DFT results

rhombohedral P by r2SCAN+rVV10 -> density 3.26 g/cm³, energy above competing phases 54 meV/atom, cohesive energy 3.49 eV/atom, states at Fermi level 0.13 per eV per atom [experimental value: P (cubic P4, I-43m): density 1820 kg/m³, or 1.82 g/cm³ (298 K); P (phase not stated): cohesive energy 331 kJ/mol (atomization enthalpy at 0 K)]
Na$_2$AgHgF$_6$ in P2$_1$/c, monoclinic by r²SCAN -> density 5.33 g/cm³, energy above competing phases 27 meV/atom, cohesive energy 3.12 eV/atom
MnS in P-43m by PBE -> density 3.30 g/cm³, energy above competing phases 20 meV/atom, cohesive energy 4.11 eV/atom [experimental value: MnS (Fm-3m): cohesive energy 773.7 kJ/mol, or 4.009 eV per atom (298 K); MnS (cubic, Fm-3m): density 3.99 g/cm³ (theoretical density)]
Cs2Te in P4/nmm by PBE -> density 3.90 g/cm³, energy above competing phases 48 meV/atom, cohesive energy 2.28 eV/atom [experimental value: Cs2Te (Pnma): density 4.3 g/cm³ (pycnometric)]
C3N in C2/m by r2SCAN+rVV10 -> density 2.54 g/cm³, energy above competing phases 222 meV/atom, cohesive energy 6.77 eV/atom, states at Fermi level 0.02 per eV per atom
RbLiS in P4/nmm, tetragonal by r²SCAN -> density 2.93 g/cm³, energy above competing phases -29 meV/atom, cohesive energy 3.15 eV/atom
LaAcNi$_2$O$_5$ in P4/mmm, tetragonal by r2SCAN+U+rVV10 -> density 8.12 g/cm³, energy above competing phases 63 meV/atom
K3OI in Pm-3m by r2SCAN+rVV10 -> density 2.99 g/cm³, energy above competing phases -4 meV/atom, cohesive energy 2.85 eV/atom